{"formula": "scheelite-type ZrSiO4", "case": "substitutional zinc on the silicon site (Zn_Si), 1-in-8 replacement", "xc": "PBEsol", "net spin moment of the cell [μB]": 2, "largest spin moment on one atom [μB]": 0.238}